First-principles data

Crystal & Symmetry & System & Theory & Remark & Highest Γ-point phonon frequency [1/cm] \\
\hline
TiSiO4 & No. 3 & uniaxial strain ε = +1.5% along [001] & PBEsol & without LO-TO splitting & 1120 \\
SrCaPI & No. 25 & - & PBEsol & without LO-TO splitting & 295 \\